Simulation summary

gaseous GeCl2(NEt2), name: dichloro(diethylamido)germanium by binary-encounter-Bethe (BEB) theory on Hartree-Fock orbitals with an ωB97M-V threshold (remark: not checked against measurements; its ionization threshold is unsure) → electron-impact ionization rate coefficient (Maxwellian electrons, kT = 2 eV) 4.7e-16 m³/s, electron-impact ionization rate coefficient (Maxwellian electrons, kT = 3 eV) 3.8e-15 m³/s, electron-impact ionization rate coefficient (Maxwellian electrons, kT = 5 eV) 2.6e-14 m³/s, electron-impact ionization rate coefficient (Maxwellian electrons, kT = 10 eV) 1.4e-13 m³/s
gaseous Mg(OEt)2, name: diethoxomagnesium by binary-encounter-Bethe (BEB) theory on Hartree-Fock orbitals with an ωB97M-V threshold (remark: not checked against measurements) → electron-impact ionization rate coefficient (Maxwellian electrons, kT = 2 eV) 4.1e-16 m³/s, electron-impact ionization rate coefficient (Maxwellian electrons, kT = 3 eV) 3.2e-15 m³/s, electron-impact ionization rate coefficient (Maxwellian electrons, kT = 5 eV) 2.1e-14 m³/s, electron-impact ionization rate coefficient (Maxwellian electrons, kT = 10 eV) 1.1e-13 m³/s
gaseous CH2SiMe3, name: trimethylsilylmethyl radical by binary-encounter-Bethe (BEB) theory on Hartree-Fock orbitals with an ωB97M-V threshold (remark: not checked against measurements) → electron-impact ionization rate coefficient (Maxwellian electrons, kT = 2 eV) 3e-16 m³/s, electron-impact ionization rate coefficient (Maxwellian electrons, kT = 3 eV) 2.5e-15 m³/s, electron-impact ionization rate coefficient (Maxwellian electrons, kT = 5 eV) 1.8e-14 m³/s, electron-impact ionization rate coefficient (Maxwellian electrons, kT = 10 eV) 9.8e-14 m³/s
gaseous GeH3(iBu), name: isobutylgermane by binary-encounter-Bethe (BEB) theory on Hartree-Fock orbitals with an ωB97M-V threshold (remark: not checked against measurements) → electron-impact ionization rate coefficient (Maxwellian electrons, kT = 2 eV) 2.5e-16 m³/s, electron-impact ionization rate coefficient (Maxwellian electrons, kT = 3 eV) 2.4e-15 m³/s, electron-impact ionization rate coefficient (Maxwellian electrons, kT = 5 eV) 1.8e-14 m³/s, electron-impact ionization rate coefficient (Maxwellian electrons, kT = 10 eV) 1e-13 m³/s